DFT results

At the optB88-vdW//r²SCAN+rVV10 level, the reaction OH* + BuPO3H2 → O2P(OH)Bu* + H2O (BuPO3H2 = butylphosphonic acid) on a-SiO2 with a surface OH coverage of 4.1 per nm² (1.45 nm² periodic slab model) (remark: not checked against measurements; one patch of a glass that a learned potential made; the slab has a lower form) shows an energy of the adsorbed products relative to the separated reactants of -1.37 eV, a reaction energy from the separated reactants to the separated products of -0.96 eV and a gaseous product desorption energy of 0.41 eV.